1. Y2ScN3 (P-3m1, #164), (11-20) face, 8.4 Å film: LDA (remark: doubtful: it includes the strain energy of another functional's geometry) surface energy σ 2.66 J/m²
2. Sc3NiZn2 (Cmmm), (010) surface, 20.6 Å film: r²SCAN surface energy σ 1.46 J/m²
3. SrAg2Zn (R3m), (11-20) surface, 9.1 Å film: r²SCAN surface energy σ 0.77 J/m²
4. Ca3Mg2In2 (Immm, #71), (001) face, 10.5 Å film: HSE12s (remark: doubtful: it includes the strain energy of another functional's geometry) surface energy σ 0.58 J/m²